| Formula | Case | Functional | Remark | Result |
|---|---|---|---|---|
| bare anatase TiO2(101) | reaction Ti(NMe2)3* → Ti(NMe2)2* + NMe2* (further dissociation; following Ti(NMe2)4 → Ti(NMe2)3* + NMe2*; the grafted Ti is bonded to three O of the surface), 1.16 nm² cell | r2SCAN+rVV10 | - | TS bond length of the new N-Ti bond 2.03 Å; saddle-point distance R(Ti···N) of the bond broken in the reaction 3.03 Å |
| O-site N near the a-HfO₂/a-InGa₃Zn₂O₈ interface | mixed Ga/Hf/Zn coordination (1/1/1), 0.6 Å inside a-InGa₃Zn₂O₈ from interface 1 | HSE06 | one site in one model; the glass itself may hold the carrier; includes a wider rearrangement of the stack; not converged with the cell's size; this method missed its lab check; includes rebonding | vertical trap level E_T − E_V(a-InGa₃Zn₂O₈) for charge +2 → +1 4.02 eV; relaxation energy after the vertical transition from charge +2 to +1 1.28 eV; vertical trap level E_T − E_V(a-InGa₃Zn₂O₈) for charge +1 → +2 1.13 eV; relaxation energy after the vertical transition from charge +1 to +2 1.61 eV; mass-weighted atomic displacement on charge capture or emission, ΔQ (+2/+1) 4.7 amu^½ Å |
| reaction MoH2Cp2* → MoH2(Cp)* + (Cp)* on Mo(110) precovered with 10.3 CO per nm² | periodic surface cell of 1.75 square nanometres | harmonic transition-state theory on rev-vdW-DF2 | this method missed its lab check on clean surfaces' barriers; an adsorbate's ring lies on the surface, and has nearly left its metal; an adsorbed state may be short-lived; the saddle has no imaginary mode on a rigid slab; may be too fast, as any rise to the separated fragments isn't counted | 200 °C forward rate constant, log10(k/s⁻¹) 6.7; 300 °C forward rate constant, log10(k/s⁻¹) 7.8; 400 °C forward rate constant, log10(k/s⁻¹) 8.6 |
| baddeleyite (zirconia) | substitutional tantalum on the zirconium site, total magnetic moment 0 μB for q = +1 and 1 μB for q = 0 | HSE06 | such values missed their lab check | Franck–Condon shift d_FC in charge state +1, from the geometry of charge state 0 0.84 eV; electron–phonon coupling strength (Huang–Rhys factor) in charge state +1, from the geometry of charge state 0 13; effective vibrational energy ħΩ of the charge +1 state along the +1/0 configuration coordinate 56 meV; effective vibrational energy ħΩ of the charge 0 state along the +1/0 configuration coordinate 53 meV |
| alpha-alumina | interstitial iron atom, ground-state structure at each charge state q | DD-r2SCAN | the supercell may bias an open shell's anisotropy; not checked against measurements | linear strain dependence of the formation energy under in-plane biaxial tension on (001), defect charge +3, Fermi level pinned at the valence band edge 89 meV/%; slope of defect formation energy vs. tensile strain, uniaxial stress along [100], charge +3, Fermi level at the valence band edge 31 meV/% |
| vapor-phase conversion of WH₃Cl₂ and AlH₃ into WH₄Cl and AlH₂Cl by exchange of ligands | - | ωB97M-V//ωB97X-D3(BJ) | not checked against measurements; strong spin-orbit coupling is left out | 298 K reaction enthalpy -13.7 kJ mol⁻¹; Δ_rG(100 °C, 1 bar) -20.6 kJ mol⁻¹; Δ_rG(200 °C, 1 bar) -22.7 kJ mol⁻¹; Δ_rG(300 °C, 1 bar) -24.8 kJ mol⁻¹; Δ_rG(400 °C, 1 bar) -27.0 kJ mol⁻¹ |
| amorphous In-Ga oxide (In:Ga = 3:1) | In atom (bonded to 5 O; 3.69 Å from the defect) at an O vacancy (charge 0; the missing O was bonded to 4 In; nearest metals In at 1.5 Å, In at 2.2 Å, In at 2.2 Å, In at 2.5 Å and In at 3.7 Å) | HSE06 on r2SCAN geometries | such values missed their lab check, which had only other elements; a learned potential made the glass; the sign means little, as η is near 1 | C_Q(¹¹⁵In) 288 MHz |
| In-Ga-Zn oxide (amorphous, 1:2:1 metal atomic ratio) | O atom (bonded to 2 Ga and 1 Zn; 3.40 Å from the defect) at an O vacancy (charge +2; the missing O was bonded to 2 In and 1 Ga; nearest metals Ga at 2.4 Å, In at 2.4 Å, In at 2.4 Å, Zn at 3.0 Å and In at 3.6 Å) | r2SCAN | such values missed their lab check; a learned potential made the glass | ¹⁷O quadrupolar coupling constant C_Q 4.48 MHz; asymmetry parameter η of the electric field gradient tensor 0.69 |